Formula & Space group & Case & Functional & Remark & Result \\
\hline
w-AlN & - & Mg-Zn pair (Mg_{Al}–Zn_{Al}), q = -1, S = 1/2, approximate Cs symmetry & DD-PBE0 on HSE06 geometries & - & total net spin on aluminum atoms 0.00 electrons; total net spin on magnesium atoms 0.01 electrons; total net spin on nitrogen atoms 0.94 electrons; total net spin on zinc atoms 0.05 electrons \\
diamond cubic Si & Fd3̄m & Au-C pair (Au_{Si}–Cᵢ), M_tot = 0 μ_B at q = -1, M_tot = 1 μ_B at q = -2 & HSE & the same atoms are lower as another defect; the spin is unsure; may be a broken-symmetry spin state; such barriers missed their lab check, and real ones can be far lower & ΔEb for electron capture, q = -1 (classical, from potential energy curves along the configuration coordinate) 0.00 eV; Marcus electron-capture barrier, q = -1 0.00 eV; Marcus barrier height for hole trapping at the defect with charge -2 2.29 eV \\